Relaxed structures from a DFT study of interstitial He at the 90° Shockley partial in Ge (Fd-3m)

They can include metastable forms and reference structures, such as a clean host or a free molecule. Learned potentials proposed many of the starting structures, and made any amorphous part.

The defect in the dipole's cell (Ge576He), relaxed in r2SCAN:
577
Lattice="19.6666 -19.7399 -0.006 21.9507 19.7399 -0.0039 0 0 16.0607" pbc="T T T"
Ge 24.107 -13.558 0.04
Ge 19.499 -12.735 0.039
Ge 26.373 -12.69 0.027
Ge 12.456 -10.281 0.039
Ge 19.464 -10.273 -0.006
Ge 14.795 -9.447 0.001
Ge 32.077 6.054 0.049
Ge 27.413 9.459 -0.001
Ge 29.753 10.291 0.036
Ge 15.835 12.701 0.03
Ge 22.71 12.747 0.039
Ge 18.102 13.572 0.041
Ge 25.022 13.569 0.05
Ge 21.943 -16.854 0.1
Ge 17.292 -16.018 0.096
Ge 17.188 -13.557 0.052
Ge 7.799 -6.944 0.059
Ge 10.131 -6.04 0.053
Ge 10.119 -3.517 0.074
Ge 33.163 -3.042 0.096
Ge 5.274 -2.868 0.117
Ge 36.937 2.878 0.115
Ge 9.041 3.029 0.116
Ge 32.089 3.533 0.069
Ge 4.544 3.729 0.101
Ge 34.411 6.954 0.056
Ge 18 16.025 0.1
Ge 24.918 16.03 0.095
Ge 20.27 16.868 0.104
Ge 39.625 -0.411 0.195
Ge 2.586 0.424 0.203
Ge 4.94 -0.408 0.27
Ge 37.269 0.418 0.264
Ge 32.689 -0.671 0.483
Ge 9.486 0.651 0.55
Ge 30.33 -0.664 1.476
Ge 11.862 0.668 1.491
Ge 16.446 -0.413 1.762
Ge 23.397 -0.403 1.821
Ge 18.807 0.415 1.823
Ge 25.757 0.425 1.758
Ge 29.776 -10.225 1.933
Ge 32.088 -7.09 1.927
Ge 25.228 -6.988 1.936
Ge 20.665 -6.16 1.94
Ge 27.528 -6.185 1.912
Ge 20.774 -3.698 1.897
Ge 27.585 -3.746 1.87
Ge 13.729 -3.628 1.899
Ge 29.899 -3.046 1.854
Ge 16.132 -2.862 1.891
Ge 23.107 -2.855 1.884
Ge 19.099 2.868 1.886
Ge 26.075 2.874 1.888
Ge 12.308 3.049 1.863
Ge 28.479 3.638 1.897
Ge 21.432 3.711 1.897
Ge 14.621 3.755 1.875
Ge 14.679 6.195 1.917
Ge 21.542 6.173 1.94
Ge 16.979 6.999 1.939
Ge 10.122 7.101 1.935
Ge 12.433 10.236 1.938
Ge 22.959 -12.729 2.041
Ge 15.972 -10.271 2.013
Ge 22.919 -10.274 1.993
Ge 18.302 -9.452 1.997
Ge 11.289 -9.422 2.047
Ge 25.209 -9.433 1.979
Ge 18.334 -6.987 1.952
Ge 11.303 -6.911 2.048
Ge 34.358 -6.241 2.037
Ge 13.663 -6.113 1.96
Ge 28.546 6.123 1.958
Ge 7.851 6.257 2.047
Ge 30.906 6.92 2.046
Ge 23.873 6.999 1.951
Ge 17 9.445 1.982
Ge 30.92 9.431 2.044
Ge 23.906 9.465 1.996
Ge 19.29 10.288 1.994
Ge 26.236 10.282 2.011
Ge 19.251 12.744 2.042
Ge 18.493 -16.845 2.107
Ge 20.781 -16.015 2.099
Ge 13.671 -13.592 2.073
Ge 20.667 -13.559 2.053
Ge 15.997 -12.745 2.053
Ge 6.586 -6.144 2.071
Ge 34.297 -3.808 2.103
Ge 6.506 -3.669 2.111
Ge 36.52 -2.874 2.111
Ge 8.825 -2.767 2.121
Ge 33.377 2.759 2.102
Ge 5.69 2.896 2.12
Ge 35.708 3.671 2.114
Ge 7.911 3.825 2.112
Ge 26.211 12.755 2.051
Ge 21.545 13.572 2.052
Ge 21.436 16.029 2.102
Ge 23.728 16.859 2.112
Ge 1.473 -0.416 2.204
Ge 40.743 0.43 2.194
Ge 36.149 -0.423 2.295
Ge 6.05 0.445 2.302
Ge 33.736 0.288 2.404
Ge 8.43 -0.325 2.487
Ge 12.928 -0.311 3.574
Ge 29.278 0.32 3.568
Ge 26.879 -0.415 3.739
Ge 15.326 0.426 3.744
Ge 19.926 -0.417 3.837
Ge 22.279 0.43 3.835
Ge 28.63 -9.443 3.943
Ge 28.63 -7.025 3.924
Ge 30.945 -6.323 3.923
Ge 24.117 -6.144 3.939
Ge 30.948 -3.922 3.889
Ge 17.282 -3.697 3.904
Ge 24.219 -3.685 3.895
Ge 19.642 -2.872 3.9
Ge 26.537 -2.861 3.869
Ge 12.558 -2.76 3.898
Ge 29.654 2.77 3.895
Ge 15.67 2.872 3.874
Ge 22.565 2.884 3.9
Ge 17.988 3.698 3.897
Ge 24.925 3.709 3.902
Ge 11.259 3.933 3.895
Ge 18.092 6.157 3.941
Ge 11.263 6.334 3.93
Ge 13.578 7.036 3.929
Ge 13.579 9.455 3.948
Ge 26.374 -12.688 4.043
Ge 19.469 -10.266 4.01
Ge 26.34 -10.255 3.991
Ge 14.795 -9.447 4.016
Ge 21.779 -9.441 3.996
Ge 14.825 -6.963 3.972
Ge 21.807 -6.981 3.952
Ge 17.179 -6.163 3.954
Ge 25.029 6.175 3.953
Ge 20.402 6.997 3.952
Ge 27.383 6.974 3.969
Ge 20.433 9.458 3.996
Ge 27.413 9.458 4.013
Ge 15.869 10.268 3.994
Ge 22.744 10.286 4.009
Ge 29.753 10.291 4.05
Ge 15.835 12.702 4.045
Ge 21.94 -16.854 4.118
Ge 17.333 -15.996 4.112
Ge 24.107 -13.557 4.055
Ge 17.197 -13.541 4.067
Ge 19.507 -12.725 4.055
Ge 12.456 -10.282 4.053
Ge 7.799 -6.944 4.073
Ge 10.131 -6.04 4.068
Ge 10.119 -3.517 4.089
Ge 33.164 -3.012 4.124
Ge 5.274 -2.868 4.132
Ge 36.992 2.913 4.136
Ge 9.04 3.029 4.131
Ge 32.098 3.516 4.09
Ge 4.543 3.73 4.117
Ge 32.081 6.042 4.064
Ge 34.412 6.953 4.071
Ge 22.71 12.748 4.054
Ge 18.102 13.574 4.056
Ge 25.022 13.569 4.065
Ge 17.999 16.027 4.113
Ge 24.918 16.03 4.111
Ge 20.272 16.864 4.118
Ge 39.631 -0.416 4.207
Ge 2.585 0.424 4.219
Ge 4.94 -0.408 4.286
Ge 37.291 0.433 4.276
He 34.774 1.587 4.316
Ge 32.715 -0.632 4.547
Ge 9.486 0.651 4.565
Ge 30.344 -0.66 5.499
Ge 11.862 0.668 5.506
Ge 16.446 -0.413 5.777
Ge 23.399 -0.403 5.836
Ge 18.807 0.415 5.838
Ge 25.76 0.425 5.773
Ge 29.776 -10.224 5.948
Ge 32.088 -7.088 5.942
Ge 27.528 -6.184 5.927
Ge 20.775 -3.697 5.912
Ge 27.585 -3.745 5.886
Ge 13.729 -3.628 5.914
Ge 29.897 -3.039 5.871
Ge 16.132 -2.862 5.906
Ge 23.108 -2.855 5.899
Ge 19.099 2.868 5.901
Ge 26.075 2.874 5.903
Ge 12.308 3.049 5.877
Ge 28.479 3.638 5.909
Ge 21.432 3.711 5.911
Ge 14.621 3.755 5.89
Ge 14.679 6.195 5.932
Ge 10.122 7.102 5.95
Ge 15.974 -10.267 6.029
Ge 22.919 -10.273 6.009
Ge 18.304 -9.45 6.012
Ge 25.21 -9.432 5.994
Ge 18.336 -6.985 5.967
Ge 25.229 -6.987 5.952
Ge 20.666 -6.159 5.955
Ge 13.663 -6.113 5.975
Ge 28.545 6.124 5.972
Ge 21.542 6.173 5.955
Ge 16.979 7 5.954
Ge 23.873 6.999 5.966
Ge 17 9.445 5.996
Ge 23.907 9.465 6.011
Ge 12.433 10.237 5.953
Ge 19.29 10.288 6.009
Ge 26.236 10.282 6.025
Ge 18.493 -16.844 6.133
Ge 20.782 -16.015 6.12
Ge 13.675 -13.578 6.091
Ge 20.667 -13.558 6.069
Ge 16.001 -12.739 6.07
Ge 22.96 -12.729 6.057
Ge 11.289 -9.421 6.061
Ge 11.303 -6.911 6.063
Ge 34.359 -6.243 6.052
Ge 6.586 -6.144 6.086
Ge 34.298 -3.811 6.116
Ge 6.506 -3.669 6.126
Ge 36.517 -2.872 6.125
Ge 8.825 -2.767 6.136
Ge 5.69 2.897 6.136
Ge 35.713 3.691 6.132
Ge 7.911 3.826 6.127
Ge 7.851 6.257 6.062
Ge 30.906 6.919 6.057
Ge 30.92 9.43 6.058
Ge 19.251 12.744 6.056
Ge 26.211 12.755 6.066
Ge 21.544 13.573 6.068
Ge 21.436 16.03 6.119
Ge 23.727 16.859 6.127
Ge 1.471 -0.416 6.22
Ge 40.739 0.43 6.21
Ge 33.369 2.801 6.179
Ge 36.154 -0.417 6.308
Ge 6.05 0.445 6.317
Ge 8.43 -0.324 6.502
Ge 33.754 0.339 6.513
Ge 12.928 -0.311 7.589
Ge 29.278 0.321 7.582
Ge 26.879 -0.414 7.755
Ge 15.326 0.426 7.759
Ge 28.63 -7.026 7.939
Ge 30.945 -6.325 7.938
Ge 30.947 -3.924 7.903
Ge 17.282 -3.696 7.92
Ge 24.218 -3.686 7.911
Ge 19.642 -2.871 7.915
Ge 26.536 -2.86 7.885
Ge 12.558 -2.76 7.913
Ge 19.926 -0.417 7.852
Ge 22.279 0.43 7.85
Ge 29.642 2.772 7.914
Ge 15.67 2.872 7.889
Ge 22.565 2.884 7.915
Ge 17.988 3.698 7.912
Ge 24.925 3.709 7.917
Ge 11.259 3.932 7.91
Ge 11.263 6.334 7.945
Ge 13.578 7.036 7.944
Ge 19.465 -10.272 8.025
Ge 26.34 -10.255 8.007
Ge 14.796 -9.446 8.032
Ge 21.776 -9.444 8.011
Ge 28.629 -9.444 7.958
Ge 14.825 -6.961 7.988
Ge 21.806 -6.984 7.968
Ge 17.179 -6.162 7.97
Ge 24.116 -6.145 7.954
Ge 18.092 6.157 7.956
Ge 25.029 6.175 7.968
Ge 20.402 6.997 7.967
Ge 27.383 6.974 7.984
Ge 13.579 9.455 7.962
Ge 20.433 9.458 8.011
Ge 27.413 9.459 8.029
Ge 15.869 10.266 8.009
Ge 22.744 10.286 8.024
Ge 21.943 -16.854 8.136
Ge 17.296 -16.015 8.129
Ge 17.19 -13.555 8.083
Ge 24.107 -13.557 8.071
Ge 19.501 -12.733 8.07
Ge 26.374 -12.688 8.058
Ge 12.455 -10.277 8.07
Ge 7.799 -6.944 8.088
Ge 10.131 -6.04 8.082
Ge 10.119 -3.517 8.104
Ge 33.166 -3.023 8.138
Ge 5.274 -2.868 8.147
Ge 36.94 2.885 8.15
Ge 9.041 3.029 8.146
Ge 32.073 3.545 8.128
Ge 4.544 3.73 8.134
Ge 32.074 6.063 8.086
Ge 34.41 6.959 8.088
Ge 29.753 10.291 8.064
Ge 15.836 12.7 8.059
Ge 22.71 12.748 8.069
Ge 18.102 13.573 8.07
Ge 25.022 13.569 8.08
Ge 17.999 16.028 8.126
Ge 24.918 16.03 8.126
Ge 20.27 16.869 8.134
Ge 39.624 -0.409 8.225
Ge 2.585 0.424 8.235
Ge 4.94 -0.408 8.301
Ge 37.268 0.424 8.294
Ge 32.712 -0.648 8.577
Ge 9.486 0.651 8.58
Ge 30.338 -0.66 9.517
Ge 11.862 0.667 9.521
Ge 16.446 -0.413 9.792
Ge 25.758 0.425 9.788
Ge 27.528 -6.185 9.943
Ge 20.774 -3.698 9.927
Ge 27.584 -3.745 9.901
Ge 13.729 -3.627 9.929
Ge 29.897 -3.041 9.886
Ge 16.132 -2.862 9.921
Ge 23.107 -2.855 9.914
Ge 23.398 -0.403 9.851
Ge 18.806 0.416 9.853
Ge 19.099 2.868 9.916
Ge 26.071 2.874 9.92
Ge 12.308 3.049 9.892
Ge 28.473 3.64 9.928
Ge 21.431 3.711 9.927
Ge 14.621 3.755 9.905
Ge 14.679 6.194 9.946
Ge 15.972 -10.269 10.044
Ge 22.918 -10.274 10.024
Ge 29.776 -10.225 9.963
Ge 18.302 -9.452 10.027
Ge 25.209 -9.433 10.01
Ge 32.087 -7.091 9.957
Ge 18.335 -6.987 9.982
Ge 25.228 -6.988 9.967
Ge 20.665 -6.16 9.97
Ge 13.663 -6.113 9.991
Ge 28.544 6.126 9.989
Ge 21.542 6.174 9.97
Ge 16.98 6.998 9.969
Ge 23.872 6.999 9.981
Ge 10.122 7.101 9.965
Ge 17 9.443 10.011
Ge 23.906 9.465 10.026
Ge 12.433 10.235 9.968
Ge 19.29 10.288 10.024
Ge 26.236 10.282 10.041
Ge 18.485 -16.846 10.144
Ge 20.775 -16.016 10.133
Ge 13.672 -13.582 10.104
Ge 20.666 -13.56 10.084
Ge 15.998 -12.743 10.084
Ge 22.958 -12.73 10.072
Ge 11.288 -9.419 10.078
Ge 11.303 -6.909 10.078
Ge 34.359 -6.248 10.067
Ge 6.586 -6.144 10.101
Ge 34.298 -3.817 10.131
Ge 6.506 -3.669 10.141
Ge 36.519 -2.883 10.14
Ge 35.703 3.683 10.141
Ge 7.912 3.825 10.143
Ge 7.851 6.257 10.077
Ge 30.902 6.929 10.079
Ge 30.918 9.437 10.076
Ge 19.251 12.744 10.071
Ge 26.211 12.756 10.081
Ge 21.544 13.574 10.083
Ge 21.435 16.03 10.133
Ge 23.727 16.859 10.142
Ge 8.825 -2.767 10.151
Ge 1.471 -0.417 10.236
Ge 40.739 0.43 10.227
Ge 33.383 2.781 10.155
Ge 5.691 2.896 10.152
Ge 36.159 -0.431 10.324
Ge 6.05 0.444 10.332
Ge 8.43 -0.325 10.517
Ge 33.777 0.336 10.503
Ge 12.928 -0.311 11.604
Ge 29.276 0.32 11.599
Ge 26.877 -0.415 11.771
Ge 15.326 0.426 11.775
Ge 30.948 -3.924 11.918
Ge 17.281 -3.697 11.935
Ge 24.217 -3.686 11.926
Ge 19.641 -2.872 11.931
Ge 26.535 -2.861 11.9
Ge 12.558 -2.76 11.928
Ge 19.925 -0.417 11.867
Ge 22.277 0.43 11.865
Ge 29.648 2.771 11.925
Ge 15.67 2.872 11.904
Ge 22.563 2.884 11.931
Ge 17.988 3.698 11.928
Ge 24.923 3.71 11.933
Ge 11.26 3.932 11.925
Ge 19.464 -10.273 12.04
Ge 26.34 -10.255 12.022
Ge 14.795 -9.447 12.047
Ge 21.775 -9.445 12.026
Ge 28.629 -9.444 11.973
Ge 14.825 -6.962 12.003
Ge 21.805 -6.985 11.983
Ge 28.63 -7.026 11.954
Ge 30.945 -6.325 11.953
Ge 17.178 -6.163 11.985
Ge 24.115 -6.145 11.969
Ge 18.092 6.157 11.972
Ge 25.028 6.176 11.983
Ge 11.263 6.333 11.96
Ge 13.578 7.035 11.959
Ge 20.402 6.998 11.983
Ge 27.382 6.975 12
Ge 13.58 9.453 11.977
Ge 20.433 9.459 12.026
Ge 27.413 9.46 12.044
Ge 15.87 10.263 12.023
Ge 22.744 10.286 12.039
Ge 21.94 -16.855 12.149
Ge 17.292 -16.018 12.142
Ge 17.187 -13.557 12.098
Ge 24.107 -13.558 12.086
Ge 19.499 -12.735 12.085
Ge 26.373 -12.689 12.073
Ge 12.455 -10.279 12.084
Ge 7.798 -6.942 12.104
Ge 10.13 -6.039 12.098
Ge 10.119 -3.516 12.119
Ge 33.167 -3.02 12.148
Ge 32.088 3.53 12.12
Ge 4.542 3.729 12.148
Ge 32.077 6.053 12.096
Ge 34.41 6.956 12.101
Ge 29.751 10.295 12.082
Ge 15.837 12.696 12.074
Ge 22.71 12.748 12.084
Ge 18.102 13.57 12.086
Ge 25.022 13.569 12.095
Ge 18 16.023 12.143
Ge 24.918 16.03 12.141
Ge 20.27 16.867 12.149
Ge 5.274 -2.868 12.162
Ge 39.625 -0.411 12.241
Ge 2.585 0.424 12.25
Ge 36.935 2.88 12.161
Ge 9.042 3.029 12.161
Ge 4.94 -0.408 12.316
Ge 37.269 0.419 12.309
Ge 32.719 -0.641 12.575
Ge 9.487 0.651 12.595
Ge 30.344 -0.659 13.53
Ge 11.863 0.668 13.537
Ge 16.446 -0.413 13.807
Ge 25.754 0.425 13.802
Ge 20.774 -3.699 13.942
Ge 27.586 -3.744 13.916
Ge 13.729 -3.628 13.944
Ge 29.899 -3.041 13.901
Ge 16.132 -2.862 13.936
Ge 23.106 -2.856 13.929
Ge 23.395 -0.403 13.865
Ge 18.806 0.415 13.869
Ge 19.099 2.868 13.932
Ge 26.074 2.874 13.933
Ge 12.308 3.049 13.908
Ge 28.477 3.64 13.941
Ge 21.431 3.711 13.942
Ge 14.621 3.755 13.921
Ge 22.918 -10.275 14.039
Ge 29.776 -10.226 13.978
Ge 18.301 -9.453 14.042
Ge 25.208 -9.433 14.024
Ge 32.087 -7.093 13.971
Ge 18.334 -6.987 13.997
Ge 25.228 -6.988 13.982
Ge 20.664 -6.161 13.985
Ge 27.528 -6.184 13.957
Ge 13.662 -6.113 14.006
Ge 28.544 6.125 14.003
Ge 14.679 6.194 13.962
Ge 21.542 6.174 13.985
Ge 16.979 6.999 13.985
Ge 23.872 7 13.997
Ge 10.122 7.1 13.98
Ge 17 9.444 14.027
Ge 23.906 9.465 14.041
Ge 12.433 10.233 13.983
Ge 19.29 10.288 14.04
Ge 20.774 -16.017 14.147
Ge 13.671 -13.585 14.118
Ge 20.665 -13.56 14.099
Ge 15.997 -12.744 14.1
Ge 22.958 -12.73 14.087
Ge 15.972 -10.271 14.059
Ge 11.289 -9.421 14.093
Ge 11.303 -6.91 14.093
Ge 34.359 -6.251 14.08
Ge 6.586 -6.144 14.117
Ge 34.299 -3.822 14.139
Ge 7.851 6.256 14.092
Ge 30.904 6.924 14.09
Ge 30.919 9.434 14.089
Ge 26.236 10.282 14.056
Ge 19.251 12.744 14.088
Ge 26.211 12.755 14.097
Ge 21.544 13.573 14.098
Ge 21.436 16.03 14.149
Ge 18.483 -16.847 14.158
Ge 6.506 -3.669 14.157
Ge 36.518 -2.886 14.156
Ge 8.825 -2.767 14.167
Ge 40.74 0.429 14.242
Ge 33.383 2.78 14.164
Ge 5.691 2.896 14.165
Ge 35.704 3.679 14.155
Ge 7.912 3.825 14.157
Ge 23.727 16.859 14.157
Ge 1.471 -0.417 14.251
Ge 36.16 -0.434 14.34
Ge 6.05 0.444 14.347
Ge 8.43 -0.325 14.532
Ge 33.779 0.334 14.507
Ge 12.928 -0.311 15.62
Ge 29.27 0.323 15.609
Ge 26.873 -0.414 15.783
Ge 15.326 0.426 15.79
Ge 30.943 -3.935 15.931
Ge 17.281 -3.697 15.95
Ge 24.218 -3.686 15.94
Ge 19.641 -2.872 15.946
Ge 26.536 -2.861 15.915
Ge 12.558 -2.76 15.944
Ge 19.925 -0.417 15.882
Ge 22.278 0.43 15.881
Ge 29.648 2.772 15.94
Ge 15.67 2.872 15.92
Ge 22.565 2.884 15.945
Ge 17.988 3.698 15.943
Ge 24.925 3.709 15.948
Ge 11.259 3.932 15.941
Ge 26.338 -10.257 16.037
Ge 21.775 -9.445 16.041
Ge 28.628 -9.447 15.988
Ge 14.825 -6.963 16.018
Ge 21.805 -6.984 15.998
Ge 28.626 -7.03 15.969
Ge 30.941 -6.334 15.968
Ge 17.178 -6.163 16
Ge 24.115 -6.145 15.984
Ge 18.092 6.157 15.987
Ge 25.029 6.176 15.999
Ge 11.263 6.334 15.976
Ge 13.578 7.036 15.974
Ge 20.402 6.997 15.998
Ge 27.383 6.974 16.016
Ge 13.579 9.454 15.993
Ge 20.433 9.458 16.042
Ge 15.869 10.267 16.04
Ge 22.744 10.285 16.054
